With r2SCAN+D3(BJ), we obtain for 1T-CNb2S2 (+0.75% [1-100]/[0001] shear strain) an average nearest-neighbor distance of 2.334 Å, a minimum distance from C to its nearest neighbors of 2.232 Å and a distance from C to its farthest first-shell neighbor of 2.233 Å.
With PET-OMAD-S (machine-learned potential), we obtain for Cd4STe4Zn (R3m, No. 160) a C44 of 13.12 GPa, a Poisson's ratio (Voigt–Reuss–Hill average) of 0.344, a longitudinal wave speed cL in a polycrystal of 3.371 km/s, a transverse acoustic velocity vT in polycrystalline form of 1.644 km/s and a Debye temperature ΘD from the average sound velocity of 175.1 K.
With HSE06 hybrid DFT, we obtain for AlCOY (R-3m, No. 166) (ε = -2.4% along [11-20], all other strain components zero) a calculated minimum direct band gap of 1.880 eV.
Calculations on H2Na2Te (C2/c, No. 15) with evGW0@r2SCAN yield a calculated electronic band gap of 4.88 eV.
Calculations on Cl6GaY (R-3, No. 148) with LMBJ yield an average electron effective mass of 0.88 m₀.
With r2SCAN meta-GGA, we obtain for Ti5W4Al (P4/mmm) a C33 of 231.9 GPa, a C44 of 46.76 GPa, a Poisson's ratio (Voigt–Reuss–Hill average) of 0.371, a longitudinal wave speed cL in a polycrystal of 4.796 km/s, a transverse acoustic velocity vT in polycrystalline form of 2.171 km/s and a Debye temperature ΘD from the average sound velocity of 289.5 K.
With PBEsol+SOC, we obtain for IrLaO6Sb (P-31c, No. 163) a largest on-site spin moment of 0.116 Bohr magnetons and a largest absolute orbital contribution to an atom's magnetic moment of 0.159 Bohr magnetons.
Calculations on CSe2 (P4_2/mnm, No. 136) with HSE06+D3 (remark: doubtful) yield a hole eff. mass (directional harmonic avg.) of 0.870 m₀.
Calculations on layered CrLiO2 (R-3m, No. 166) (ε = +1.6% along [0001], all other strain components zero) with r2SCAN meta-GGA (remark: not the ground state) yield an average electron effective mass of 1.20 m₀.
Calculations on Sc3RhCo2 (I4/mmm) (I4/mmm order with 67% unlike pairs) with rMS-RPBEl (remark: doubtful: the cells may be in different spin or electronic states, so their differences needn't come from the stated change) yield a DOS within ~0.4 eV of EF of 0.407 states/eV per atom.
Calculations on BiCa2NbO6 (C2/m, No. 12) with MACE-MPA-0 (machine-learned potential) yield a bulk modulus B of 128 GPa.
Calculations on BaLaPt (P4/nmm, No. 129) with DFT (PBEsol) yield a C44 of 3.19 GPa and a Poisson's ratio (Voigt–Reuss–Hill average) of 0.398.